DFT results

formula & symmetry & case & functional & result \\
\hline
rhombohedral K$_2$LiAlH$_6$ & R-3m & $\mathrm{Al_{i}}$ & DD-RSH-CAM & (+/3+) CTL above the VBM 3.20 eV; (+/3+) CTL below the CBM 1.96 eV \\
niobium trisulphide-I & - & - & r²SCAN+rVV10 and r²SCAN & hole polaron effective mass 1.8 m0 \\
Sc3CuAu2Zn3 & P-62m & 197Au Mössbauer spectrum & r2SCAN meta-GGA & Mössbauer quadrupole splitting of gold 2.12 mm/s; principal EFG component V$_{zz}$ at the Au site 20.0 ×10²¹ V/m²; quadrupole asymmetry parameter for gold 0.00 \\
monoclinic Pr(SO$_4$)Cl & P2$_1$/c & for T = 300 K & r2SCAN meta-GGA & mode-heat-capacity-weighted average anharmonic linewidth as a percentage of frequency 3.1 \\
MnRhZn2 & I4/mmm & - & r²SCAN with spin–orbit coupling & manganese orbital moment m$_{orb}$ for S ∥ c 0.012 μB; rhodium orbital moment m$_{orb}$ for S ∥ c 0.019 μB; Mn orbital moment for magnetization along the a axis 0.013 μB; Rh orbital moment for magnetization along the a axis 0.027 μB \\
tetragonal La$_2$MgPt$_2$ & P4/mbm & - & r2SCAN meta-GGA & quadrupole asymmetry parameter for lanthanum 0.15 \\
monoclinic NaHgCdF$_6$ & Pc & - & r2SCAN meta-GGA & magnitude of m$_s$(Hg) with SOC 0.30 μB \\
trigonal NbNi$_8$Pt$_3$ & P3m1 & - & r²SCAN with spin–orbit coupling & niobium orbital moment m$_{orb}$ for S ∥ c -0.009 μB; Nb orbital moment for magnetization along the a axis -0.009 μB \\
orthorhombic Ti$_3$Ta$_3$Sn$_2$ & Pmm2 & - & r2SCAN meta-GGA & Curie temperature T$_C$ 218 K; MFA critical temperature T$_c$ 364 K; Weiss temperature 362 K \\
Ca$_3$Ga$_2$Si$_3$O$_{12}$ garnet & - & for T = 300 K & r2SCAN meta-GGA & 100 × τ$_{4ph}$⁻¹/τ$_{total}$⁻¹ for heat-carrying modes 3 \\
monoclinic LiNb$_3$O$_8$ (lithium triniobate) & P2$_1$/c & valence-band holes & HSE06 with spin–orbit coupling & S (300 K, doping 1e+21 cm⁻³) 115 uV/K \\
tetragonal Sr$_2$MnMoO$_6$ & I4/m & - & r²SCAN+U shifted to the HSE06 gap & linear absorption coefficient (direct transitions, 589 nm) 7.7 per μm \\